First-principles data

1. AgAlSn<sub>2</sub>O<sub>6</sub> [P4/mmm, no. 123]: GGA-PBE volume per atom 12.8 Å3/atom